DFT results

HSE06@PBE gives sodium on the potassium site (Na_{K}) in monoclinic potassium hexachlorostannate (1 in 8) a theoretical largest energy gap near the Fermi level of 4.321 eV and a theoretical E_gap (HOMO-LUMO) of 4.321 eV.
PBE predicts that HgInAlO4 [No. 160] has a bulk modulus K of 147 GPa.
optB88-vdW gives HfZr3C2N2 [Cmmm] an average DOS within approximately ±0.4 eV of the Fermi level of 0.253 states/eV per atom and a HfZr3N4–HfZr3C4 mixing energy (Cmmm endmembers as reference) of -47.06 meV atom⁻¹.
PBE gives the (101) face of ThCr2Si2-type BaRu2As2 [No. 139] (7.9 Å film) an electron work function of 4.12 eV.
PBEsol predicts that a neutral vacant carbon site (Va_{C}) in Nb2CO [No. 166] (28-atom cell) has an average DOS within approximately ±0.4 eV of the Fermi level of 0.287 states/eV per atom.
PBE gives Ti2Ni2GeSi [Pmn21] an a-axis length of 3.707 Å, a lattice constant b of 6.222 Å, a lattice constant c of 7.096 Å, a ρ of 6.369 g/cm3, a mean nearest-neighbour distance of 2.422 Å and an average nearest-neighbor distance around Si (CN = 9) of 2.493 Å.
PBEsol+D3(BJ) predicts that the (11-20) face of alpha-lithium aluminum oxide (7.1 Å film) has an electron affinity (EA) of 2.45 eV.
PBEsol predicts that a two-dimensional crystal of arsenic selenide (As2Se3) has an electron affinity (EA) of 4.42 eV.
PBEsol gives bcc indium an average DOS within approximately ±0.2 eV of the Fermi level of 0.471 states/eV per atom and a mean Fermi velocity ⟨vF⟩ of 14.63 10⁵ m/s.
PBEsol gives a neutral Ge vacancy (site 3 of 5) in Ge5SiN8 [Pm] (28-atom cell, from the pure elements) an E_form of 9.53 eV.
PET-OMAD-S (machine-learned potential) gives InGa2Al2As5 [No. 44] a θD^el of 302.1 K.
RPBE gives a neutral vacant zirconium site (Va_{Zr}) (site 1 of 2) in Zr2GeSiO8 [No. 82] (24-atom cell, from the pure elements) (remark: doubtful: it includes the strain energy of another functional's geometry) an E_form of 15.93 eV.